Computed values

SnCuP (P-62m) was studied in LDA, where its density of states within about 0.2 eV of the Fermi energy equals 0.200 states/eV per atom.